r²SCAN predicts that a pair made of vanadium on the Si site and a H interstitial defect in 4H-SiC (4H polytype, charge +2, C3v symmetry, atom: the defect's H, with 1 C and 1 V as neighbours) (remark: further local modes may be missing) has a bond angle C-H-V of 178 degrees.